Within PBE, CuRu3 in P4/mmm is found to have a DOS within ~0.2 eV of E_F of 1.298 states/eV per atom, a ⟨v_F⟩ of 3.784 10⁵ m/s, a G_H of 121.6 GPa, an isotropic Young's modulus in the Voigt–Reuss–Hill (VRH) scheme of 313.3 GPa, an elastic tensor component C11 of 431.5 GPa and an elastic tensor component C12 of 138.1 GPa.